DFT results

crystal & space group & system & functional & remark & calculated band gap E_g [eV] \\
\hline
Cs6RbKAg4P4 & Cm & - & HSE06 & - & 1.60 \\
MnNi5Al & P4/mmm, No. 123 & - & HSE12 & not the ground state; doubtful: it relaxed to a cell whose proportions differ from the given one's by over 8% & 0.00 \\
Sc4RhCo2Hg & R-3m, No. 166 & biaxial ε_∥ = +2.4%, (0001) plane & HSE06 & - & 0.00 \\
Mo3S3Se2Te & P3m1, No. 156 & - & rev-vdW-DF2+SOC & - & 0.00 \\